Calculated properties

Q: What does GGA-PBEsol give for Cu2ZnSnS4 (I-4) (+3.6% biaxial strain in the (001) plane, other dimensions held)?
A: The theoretical energy gap is 0.00 eV.

Q: What does HSE12 give for ZnTlAlSeTe3 (P1, triclinic)?
A: The theoretical energy gap is 1.34 eV.

Task: estimate the GGA-PBEsol result for RuCd2 (P4/mmm) (on the lattice of RuIn2).
Answer: theoretical energy gap 0.00 eV

Q: What does optB88-vdW give for Sc2S (P4/nmm, tetragonal) (under biaxial strain of -0.75% in the (100) plane)?
A: The theoretical energy gap is 0.00 eV.

Task: estimate the HSE06 hybrid DFT result for ScNiCoIn (F-43m).
Answer: theoretical energy gap 0.00 eV

Q: What does HSE06 hybrid DFT give for Co4Cu5 (I4/mmm, tetragonal)?
A: The theoretical energy gap is 0.00 eV.

Q: What does LDA (VWN) give for SnSbSe3 (R-3)?
A: The theoretical energy gap is 0.00 eV.

Q: What does HSE06 hybrid DFT give for Ni2GaGe (P6_3/mmc, hexagonal)?
A: The theoretical energy gap is 0.00 eV.